an adsorbed indium cluster of 4 atoms on the clean W-terminated WC(0001) surface (best structure from the search, no reaction with the substrate) was studied in r²SCAN+rVV10 (remark: this method missed its lab check; a larger cell may hold a lower, longer shape), where its −E_form per atom of the adsorbed cluster, relative to isolated adatoms (positive = stable) equals 0.39 eV, its single-atom removal energy, referenced to an isolated adatom on the surface equals 0.61 eV, its energy released per atom on forming the adsorbed cluster from free gas-phase atoms (positive if exothermic) equals 3.41 eV and its dissociation energy into adsorbed 2-atom and 2-atom clusters equals 0.82 eV. Within DFT (PBEsol), Pd_5 cluster on the clean TiC(100) surface (best structure from the search, no reaction with the substrate) (remark: the same calculation in r2SCAN+rVV10 missed its lab check) is found to have a −E_form per atom of the adsorbed cluster, relative to isolated adatoms (positive = stable) of 0.45 eV, a single-atom removal energy, referenced to an isolated adatom on the surface of 0.52 eV, an excess energy per atom relative to the bulk metal of 0.41 eV, an energy released per atom on forming the adsorbed cluster from free gas-phase atoms (positive if exothermic) of 4.03 eV and a dissociation energy into adsorbed 3-atom and 2-atom clusters of 0.77 eV.